Crystal & Case & Functional & Remark & Result \\
\hline
In-Ga-Zn oxide (amorphous, 3:2:1 metal atomic ratio) & In atom (bonded to 5 O; to 6 O without the defect; 2.89 Å from the defect) at interstitial H (charge -1; as a hydroxyl; nearest metals Ga at 2.5 Å, Ga at 2.6 Å, Ga at 2.6 Å, In at 2.8 Å and In at 2.8 Å) & LAK on r2SCAN geometries & such values missed their lab check, which had only other elements; a learned potential made the glass; it may ionize in a larger cell; metals trap two of the electrons, and in HSE06 such forms are almost never as stable as charge +1; includes a lasting rearrangement of the glass & quadrupole coupling C_Q of ¹¹⁵In 173 MHz \\
amorphous oxide of In and Zn in the atomic ratio 2:1 & In atom (bonded to 5 O; 3.40 Å from the defect) at an O vacancy (charge +2; the missing O was bonded to 3 In; nearest metals In at 2.0 Å, In at 2.0 Å, In at 2.2 Å, In at 3.4 Å and In at 3.4 Å) & DFT (r2SCAN) & such values missed their lab check, which had only other elements; a learned potential made the glass & quadrupole coupling C_Q of ¹¹⁵In 148 MHz; field-gradient asymmetry η 0.76 \\
amorphous oxide of In and Zn in the atomic ratio 5:1 & In atom (bonded to 6 O at 2.09 to 2.38 Å), defect-free, quenched sample 6 & DFT (r2SCAN) & such values missed their lab check, which had only other elements; a learned potential made the glass & quadrupole coupling C_Q of ¹¹⁵In 291 MHz; field-gradient asymmetry η 0.69 \\